According to DFT-r2SCAN, Mn2Co4BeSi (P4/mmm, No. 123) has a maximum atomic magnetic moment μ_max of 2.75 μ_B, a magnetisation μ_0M of 1.15 T, a Fermi-level spin polarization magnitude of 59 % and an energy change from FM to the most stable non-FM ordering of 110 meV per magnetic atom.